Calculated properties

compound & symmetry & method & net magnetic moment μ [μ_B/atom] & measured \\
\hline
hcp Co & P63/mmc & DFT-PBEsol & 1.58 & saturation moment per atom = 1.71 μB (hcp) \\